Simulation summary

MnFeCo₃Ni₃ (space group No. 25), lattice parameters set to MnFePd₃Ni₃ values
functional: LAK
near-Fermi-level density of states (DOS, window half-width ≈ 0.2 eV): 0.563 states/eV per atom
spin polarisation of the electronic states near the Fermi level: -57.86 %
largest on-site spin moment: 3.793 μ_B